{"compound": "La2Pt", "space_group": "Pnma", "method": "isotropic Eliashberg theory in r2SCAN", "superconducting temperature by isotropic Eliashberg theory [K]": 3.5}
{"compound": "Li₆Mg₅In₄Cl₂₀", "space_group": "I4/mmm, #139", "method": "r2SCAN+rVV10", "formation energy [eV/atom]": -1.89}
{"compound": "LaMgNSe", "space_group": "P3m1", "method": "DFT (r2SCAN)", "formation energy [eV/atom]": -1.61}
{"compound": "CsNaZnTe₂", "space_group": "C2/c, #15", "method": "r2SCAN+rVV10", "volume [Å³/atom]": 35.9}
{"compound": "rock-salt LaN", "space_group": "Fm-3m", "method": "HSE06 with spin-orbit coupling", "excess of the least direct gap over the band gap by HSE06 with spin-orbit coupling [eV]": 0.00, "narrowing of HSE06's band gap by spin-orbit coupling [eV]": 0.13}
{"compound": "MgRhSb", "space_group": "F4̄3m, #216", "method": "anisotropic Eliashberg theory in r2SCAN", "superconducting temperature by anisotropic Eliashberg theory in r2SCAN [K]": 1.0}
{"compound": "Ca₂BrF₂", "space_group": "P4mm, #99", "method": "optB86b-vdW", "volume [Å³/atom]": 20.4}
{"compound": "Sr6PdPt", "space_group": "P312", "method": "DFT-PBE", "volume [Å³/atom]": 44.0}